Formula	Space group	System	experiment	Theory	Result
ordered WSe₁.₂₅Te₀.₇₅	P3m1, trigonal	-	-	PBE+D3(BJ)	lattice constant a 3.355 Å; lattice constant c 26.23 Å
ordered GaP₀.₅As₀.₅	Pmn2₁, orthorhombic	-	-	DFT (r2SCAN)	lattice constant a 3.929 Å; lattice constant b 7.861 Å; lattice constant c 5.556 Å
ordered AlP₀.₅Sb₀.₅	P3m1, trigonal	-	-	DFT (PBEsol)	lattice constant a 4.095 Å; lattice constant c 6.772 Å; density 3.490 g/cm³; mean distance to the nearest neighbour 2.452 Å; shortest distance between two atoms 2.379 Å
indium(II) telluride	I4/mcm, tetragonal	(001) biaxial strain, ε∥ = +1%	unstrained InTe (TlSe type, I4/mcm): a = 8.44, c = 7.13 Å	DFT (PBEsol)	lattice constant a 8.416 Å; lattice constant c 6.998 Å
Mo₂W₂S₃Se₅	P3m1, trigonal	-	-	PBE+D3(BJ)	lattice constant a 3.229 Å; lattice constant c 25.05 Å
PbSi₂C₃	P6₃mc, hexagonal	-	-	DFT (r2SCAN)	lattice constant a 3.281 Å; lattice constant c 16.42 Å
ordered Hf₀.₇₅Zr₀.₂₅N	Pm3̄m, cubic	S replacing N (next to 4 Hf and 2 Zr), sublattice concentration 1/16	-	DFT (r2SCAN)	lattice constant a 4.578 Å; mean distance from the doped site to its 6 nearest neighbours 2.466 Å; change in volume per atom 3.155 %
Nb-Mo compound NbMo₂	P3̄m1, trigonal	Sn replacing Nb, sublattice concentration 1/9	-	DFT (PBEsol)	lattice constant a 3.007 Å; lattice constant c 6.309 Å; mean distance from the doped site to its 12 nearest neighbours 2.905 Å; change in volume per atom 0.329 %